DFT results

When a (010)-oriented Ti2TaMo6 surface in C2/m (13.2 Å slab) is calculated with PBEsol, the average DOS within approximately ±0.2 eV of the Fermi level is 0.927 states/eV per atom.

When a (11-20)-oriented ordered Ti2CGe0.5Sn0.5 surface in P-6m2 (6.2 Å slab) is calculated with HSE06, the average DOS within approximately ±0.2 eV of the Fermi level is 0.392 states/eV per atom.

We ran SCAN+rVV10 on AgZn4 in I4/m and found that its average DOS within approximately ±0.2 eV of the Fermi level is 0.262 states/eV per atom.

When ScGe in Pnma is calculated with WC, the average DOS within approximately ±0.2 eV of the Fermi level is 0.471 states/eV per atom.